an isolated pair of neutral Na and Ag atoms, lowest electronic state found, relative to the separate atoms
functional: scalar-relativistic PBE0
remark: not checked against measurements
V(r = 0.2 Å): 9478.5 eV
V(r = 0.25 Å): 5821.2 eV
V(r = 0.3 Å): 3814.7 eV
V(r = 0.35 Å): 2646.9 eV
V(r = 0.4 Å): 1905.3 eV
V(r = 0.45 Å): 1380.8 eV

gaseous [AlMe2(OiPr)]2, name: isopropoxodimethylaluminium dimer
functional: ωB97M-V//ωB97X-D3(BJ)
E(cation//cation) − E(cation//neutral): -0.78 eV

monoclinic (P21/c) HfO2 with Sr on 3.12% of the cation sites and compensating vacancies on 1.56% of the O sites, clamped to the polar phase's (111) plane at -1% biaxial strain, in its own lowest orientation, one quasi-random Hf31SrO63 cell
functional: r2SCAN+rVV10
remark: the monoclinic phase is strongly distorted
density ρ: 9.911 g/cm³
effective frequency of the polar phonons: 289 cm-1

2H-WSe2 (P6_3/mmc), Ti at the W position (Ti_{W}), growth conditions chosen to minimise the dopant's formation energy, chemical potentials of -3.93 eV (Ti) and -1.83 eV (W) referenced to the elements
functional: r2SCAN+rVV10 with HSE06 band edges
remark: a lower state may be missing; the defect may not keep this charge in a larger cell; not checked against measurements
formation energy in the +1 charge state with the Fermi level at the valence band maximum: 1.43 eV

TiN (Fm-3m), Nb substituting for Ti at the unstable stacking fault for 1/2[1-10] slip on (110)
functional: r²SCAN
remark: not checked against measurements
segregation energy at the site closest to the fault plane (negative = bound): -0.142 eV

amorphous phase of In-Ga-Zn-O with 3:1:2 cation stoichiometry, O atom (of a hydroxyl; neighbours Zn at 2.07 Å (which has 4 O), In at 2.12 Å (5 O); H at 0.981 Å; 0.98 Å from the defect) at interstitial H (charge +1; as a hydroxyl; nearest metals Zn at 2.4 Å, In at 2.7 Å, In at 2.7 Å, In at 2.7 Å and Ga at 3.4 Å), spectral broadening 1 eV, measured ZnO peak used as the energy calibration standard
functional: LAK with a full core hole on r2SCAN geometries
remark: not checked against measurements; a learned potential made the glass
O K-edge absorption cross section at the 1st of 3 peaks: 0.91 Mb
O K-edge XAS peak cross-section (peak 2 of 3): 1.40 Mb
O K-edge XAS peak height (absolute cross section, 3rd of 3 peaks): 0.49 Mb

free-standing (001) slab of monoclinic (P21/c) ZrO2 with 4 cation layers, H2O uptake: 2 per 27 Å² per face
functional: one-shot HSE06 on r2SCAN+rVV10 orbitals and geometries
remark: not checked against measurements
energy above the monoclinic bulk (space group P21/c), with H2O referenced to the free molecule at 0 K: 10.8 meV per cation

gaseous CF3OCH3, name: methyl trifluoromethyl ether
functional: r2SCAN-D4//ωB97X-D3(BJ)
remark: not checked against measurements
adiabatic electron affinity (AEA) with the anion as a loose complex of fragments: 0.72 eV
negative-ion vertical detachment energy (ion made up of loosely held fragments): 4.74 eV

α-quartz SiO2, B interstitial defect (B_{i}), charge -1, C1 symmetry, local vibrational mode: the 2nd highest of 2, an asymmetric Si-B-Si stretch, in a phonon gap
functional: r²SCAN
proportion of the vibrational mode's kinetic energy localised on the boron of the defect: 0.69
fraction of the mode's kinetic energy on a Si atom 1.96 Å from the defect's B atom: 0.13
fraction of the mode's kinetic energy on a Si atom 1.97 Å from the defect's B atom: 0.08
inclination to the c axis of the motion of the boron atom in the defect: 64 degrees

W(110) (clean surface), reaction PhPO3H2 → C6H6O3P* + H* (by O-H scission; PhPO3H2 = phenylphosphonic acid), supercell area of 1.13 nm²
functional: optB88-vdW//r2SCAN+rVV10
remark: r2SCAN+rVV10 missed its lab check on barriers
Ea from the adsorbed state: 0.13 eV
transition-state energy referenced to the reactants at infinite separation: -3.43 eV

diamond cubic Si (Fd-3m), Ta migration by the interstitial mechanism, path: the lowest for long-range travel, charge +1
functional: r²SCAN
remark: this method missed its lab check
energy barrier to migration with the cell volume changed hydrostatically by -1.5%: 2.447 eV
energy barrier to migration with the cell volume changed hydrostatically by +1.5%: 2.211 eV
activation energy for migration in the most favorable orientation, (001) biaxial strain of -2%: 2.432 eV
activation energy for migration in the most favorable orientation, (001) biaxial strain of +2%: 2.040 eV
Em under [110] uniaxial stress at -1% strain (most favourable orientation): 2.307 eV
Em under [110] uniaxial stress at +1% strain (most favourable orientation): 2.224 eV

4-layer stack of InSe in AbbA BccB AbbA BaaB stacking, atomic planes listed from the bottom, A/B/C for anions and a/b/c for cations
functional: HSE06 on r2SCAN+rVV10 geometries
remark: not checked against measurements
projected weight of the lowest-energy conduction band state on layer 1 from the bottom: 19 %
projected weight of the lowest-energy conduction band state on layer 2 from the bottom: 32 %
projected weight of the lowest-energy conduction band state on layer 3 from the bottom: 30 %
projected weight of the lowest-energy conduction band state on layer 4 from the bottom: 18 %

dissociation of adsorbed SiBr2I into SiBrI* and Br* on Si-terminated Mo3Si(110)
functional: harmonic transition-state theory on r2SCAN+rVV10//rev-vdW-DF2
remark: the same calculation in rev-vdW-DF2 missed its lab check on barriers
log10 of the rate constant of the forward reaction in s⁻¹ at 200 °C: 9.7
log10 of the rate constant of the forward reaction in s⁻¹ at 300 °C: 10.2
log10 of the rate constant of the forward reaction in s⁻¹ at 400 °C: 10.6
log10 kb (s⁻¹ per site, unit coverages) at 300 °C: 10.4

elementary step NHN* + * → N2* + H* on Rh(111)
functional: optB88-vdW//rev-vdW-DF2
remark: the same calculation in rev-vdW-DF2 missed its lab check; the saddle is mainly another motion than the bond's breaking
activation energy (Ea) relative to the adsorbed reactant state: 0.66 eV

gas-phase dissociation Nb(NtBu)Br2 → NbBr2 + NtBu
functional: B2GP-PLYP-D3(BJ)//ωB97X-D3(BJ)
remark: not checked against measurements
BDE(0 K): 5.79 eV

pseudomorphic titanium on ruthenium (0001)
functional: r2SCAN+rVV10
film strain from lattice mismatch, own HCP (0001) reference (+ = tensile, − = compressive): -7.9 %